Computed values

r2SCAN+U+rVV10 predicts that tetragonal Fe2WO6 (space group P4_2/mnm, #136) has a density of 6.79 g/cm³ and an energy above competing phases of 5 meV/atom.
r2SCAN meta-GGA predicts that tetragonal TcCo5Ga4 (space group P4/mmm, #123) has a bulk modulus of 191 GPa.
r2SCAN meta-GGA gives the (01-18) surface of rhombohedral La4Sb3S (space group R-3m, #166) a surface energy of 0.53 J/m².
r2SCAN meta-GGA gives UMn2Si2 (space group I4/mmm) a formation energy of -0.47 eV per atom.
r2SCAN meta-GGA gives the (011) surface of orthorhombic La3Pt4Zn4 (space group Immm, #71) (remark: on (011), next to La and Pt) a barrier to splitting adsorbed H2 in r2SCAN of 0.18 eV, a barrier to splitting gaseous H2 in r2SCAN of 0.09 eV, an energy of H2's fragments side by side in r2SCAN of -0.63 eV and a transition-state energy for splitting H2 in r2SCAN of 0.09 eV.
r2SCAN meta-GGA predicts that the (130) surface of orthorhombic Ca3Bi2O (space group Cmcm, #63) has a surface energy of 0.57 J/m².
r2SCANh predicts that Fe3Si2O8 (space group P21/c) has a calculated band gap of 1.01 eV.
r2SCAN meta-GGA gives cubic Pd7Cd4Ga6 (space group Im-3m, #229) a volume of 16.6 Å³ per atom.